Ca3ZnS4 (Pm-3m) by GGA-PBEsol → enthalpy of formation -1.70 eV atom⁻¹
normal spinel MgIn2S4 by PET-MAD-S 1.6 (machine-learned potential) (remark: without LO-TO splitting) → ω_max(Γ) 358 1/cm
Cs4SnS4 (P-43m) by GGA-PBE (remark: doubtful) → hole conductivity effective mass (directional harmonic mean) 2.555 m_0
ScGa3O6 (R3) by MACE-MPA-0 (machine-learned potential) → enthalpy of formation -2.31 eV atom⁻¹
InGa2N3 (I-4m2), +1% strain applied along the [001] axis by GGA-PBE → average volume per atom 13.4 Å^3/atom
GdCo4Sn4Ge2 (Fmm2) by PBE+U → net magnetization 0.00 μB per atom
orthorhombic La2TiO5 by r²SCANh → computed minimum direct band gap 4.887 eV
AuPdNi2 (I-4m2) by GGA-PBEsol → mean distance to the closest neighbouring atom 2.625 angstrom, unit-cell edge length a 3.713 angstrom, c lattice constant 7.652 angstrom, ⟨d_NN⟩ (Au site, 12-fold coordination) 2.652 angstrom